First-principles data

According to HSE06, hexagonal CaIn2P2 [P6_3/mmc, No. 194] has a HSE06 band gap of 1.12 eV.